{"compound": "HfZrO4", "space_group": "Cmmm, no. 65", "system": "Pt on the Hf site (PtHf)", "method": "r²SCAN with HSE06 band edges", "highest stable charge [e]": 2, "lowest stable charge [e]": -4}
{"compound": "gaseous Co(allyl)(CO)2", "system": "name: (allyl)dicarbonylcobalt", "method": "binary-encounter-Bethe (BEB) theory on G0W0 levels//ωB97X-D3(BJ)", "remark": "not checked against measurements", "total electron-impact ionization cross section at 8 eV [Å²]": 0.102, "total electron-impact ionization cross section at 10 eV [Å²]": 0.641, "total electron-impact ionization cross section at 12 eV [Å²]": 1.37, "total electron-impact ionization cross section at 15 eV [Å²]": 2.70, "total electron-impact ionization cross section at 20 eV [Å²]": 6.08, "total electron-impact ionization cross section at 30 eV [Å²]": 11.6}
{"compound": "intragranular diffusion of Cl in bulk W", "method": "GGA-PBEsol", "remark": "the same calculation in r2SCAN missed its lab check", "migration barrier of the pair of substitutional Cl and a vacancy on W sites [eV]": 2.60, "migration barrier of the Cl interstitial or interstitialcy [eV]": 0.08}
{"compound": "a-InZnO (In:Zn = 1:1)", "system": "O atom (bonded to 3 In and 1 Zn at 2.00 to 2.64 Å), defect-free, quenched sample 6", "method": "r²SCAN with semicore states", "remark": "such values missed their lab check; a learned potential made the glass", "quadrupole coupling C_Q of ¹⁷O [MHz]": 1.40}
{"compound": "corundum (Al2O3)", "system": "vacancy-Y pair (VO–YAl), charge -1, spin 1/2, about C1 symmetry, nucleus: O with 3 Al at 1.80 to 1.92 Å and 1 Y at 2.27 Å, 2.27 Å from the atom with the most spin", "method": "r²SCAN on HSE06 geometries", "remark": "in a test radical the isotropic part was over 25% off the all-electron value", "isotropic ¹⁷O hyperfine coupling a [MHz]": -26.3, "axial ¹⁷O hyperfine coupling b (A∥ = a + 2b) [MHz]": -4.74}
{"compound": "the reaction (CH3)3CNH2* → (CH3)3CNH* + H* on Mo(110) precovered with 2.3 (Cp) per nm²", "system": "1.75 nm² cell", "method": "rev-vdW-DF2", "remark": "this method missed its lab check on clean surfaces' barriers", "activation barrier from the adsorbed reactant [eV]": 0.72}
{"compound": "polar orthorhombic HfO2", "space_group": "Pca2_1, no. 29", "system": "H-Ti pair (H_{i}–Ti_{Hf}), charge 0, spin 1/2, about C1 symmetry, nucleus: Hf with 7 O at 2.05 to 2.30 Å, 3.37 Å from the atom with the most spin", "method": "PBEsol on HSE06 geometries", "remark": "the electron may be partly the host's own", "net spin on the atom (in its Voronoi cell) [electrons]": 0.004}
{"compound": "amorphous phase of In-Ga-Zn-O with 1:3:6 cation stoichiometry", "system": "In atom (bonded to 5 O at 2.05 to 2.24 Å), defect-free, quenched sample 6", "method": "r²SCAN with semicore states", "remark": "such values missed their lab check, which had only other elements; a learned potential made the glass", "quadrupole coupling C_Q of ¹¹⁵In [MHz]": -164}
{"compound": "CH3OH(ads) → CH3O(ads) + H(ads) on Ru(0001) at a CH2CHCH2 precoverage of 2.9 nm⁻²", "system": "1.02 nm² cell", "method": "r²SCAN+rVV10//rev-vdW-DF2", "remark": "the same calculation in rev-vdW-DF2 missed its lab check on clean surfaces' barriers; it binds differently on the clean surface", "energy of the transition state less that on the clean surface, both relative to the gas [eV]": -0.03}
{"compound": "α-quartz SiO2", "system": "vacancy-Zr pair (VSi–ZrSi), net spin 0 μB at charge 0 and 1 μB at charge -1", "method": "HSE06 + one-dimensional multiphonon theory", "remark": "a lower electronic state was found; the carrier changes its orbital on the way; one vibration describes it poorly; near or past the s-wave limit, so it only shows fast capture; such values missed their lab check badly, and real capture can be far faster", "direct multiphonon capture cross-section at 300 K (hole capture at charge -1) [cm²]": 6.8e-12, "direct multiphonon capture cross-section at 150 K (hole capture at charge -1) [cm²]": 1.4e-11, "direct multiphonon capture cross-section at 450 K (hole capture at charge -1) [cm²]": 4.4e-12, "direct multiphonon capture coefficient at 300 K (hole capture at charge -1) [cm³/s]": 3.8e-05, "activation energy of the capture cross-section near 300 K (hole capture at charge -1) [eV]": -0.03}
{"compound": "thermal ALD of Al3Ti on Al-terminated Al3Ti(110) from Ti(CH3)2Cp2, then Al(CH3)3", "system": "doses: 10 Pa for 2 s then 100 Pa for 10 s, with 5 s purges", "method": "a mean-field microkinetic model on RPBE//rev-vdW-DF2 (worse than guessing on published processes)", "remark": "this model missed its lab check; the model has no sink for the precursor's carbon, so any that stays limits growth; saturation is unsure, as dense layers rebuild the surface; the cycles deposit an excess of the co-reactant's metal, with solid C favoured; the co-reactant alone keeps depositing its own metal; not yet steady", "net Al growth per cycle (400 °C) [atoms/nm²]": 1.6}
{"compound": "hafnon (HfSiO4)", "system": "vacancy-Ti pair (VSi–TiHf), charge -1, spin 1/2, about C2v symmetry, nucleus: Si with 4 O at 1.62 to 1.64 Å, 3.36 Å from the atom with the most spin, mean of 2 alike", "method": "DD-PBE0 on HSE06 geometries", "remark": "the isotropic part lacks core polarization", "isotropic ²⁹Si hyperfine coupling a [MHz]": 0.16, "axial ²⁹Si hyperfine coupling b (A∥ = a + 2b) [MHz]": -0.39}
{"compound": "hexagonal NbSi2", "space_group": "P6_222, no. 180", "system": "Co on the Si site (CoSi)", "method": "RPBE on r²SCAN geometries", "remark": "not checked against measurements", "solution energy (against bulk Co and bulk Si) [eV]": 1.33}
{"compound": "Re4 cluster on Co(0001)", "system": "lowest heaped or upright form", "method": "RPBE", "shortest Re-Re distance within the cluster [Å]": 2.41, "shortest distance to a surface Co atom [Å]": 2.38, "net Bader charge on the cluster [e]": 0.17, "net Hirshfeld spin moment on the cluster [μB]": 1.3, "adhesion energy against the free cluster frozen in this shape (positive if bound) [eV]": 9.64}
{"compound": "monoclinic CuAl", "space_group": "C2/m, no. 12", "system": "vacancy-N pair (Vac_{Cu}–N_{i}), vacancy on the 2a Cu site, cell with β = 125°", "method": "r²SCAN", "relaxation volume (240-site supercell) [Å³]": 0.2, "distance from the defect atom to the nearest Al atom [Å]": 1.88, "distance from the N defect atom to the center of the vacant site [Å]": 1.85, "Bader charge of the N defect atom [e]": -2.45}
{"compound": "1T-HfS2", "system": "Pb on the Hf site (PbHf)", "method": "HSE06", "remark": "a lower state may be missing", "highest stable charge [e]": 0.00}